We ran PET-MAD corrected by r²SCAN on CrB-type nickel monoboride (temperature: 1600) and found that its maximum minus minimum axial CTE (300–1600 K, MD with a DFT-corrected MLIP) is 8.3 ×10⁻⁶ K⁻¹.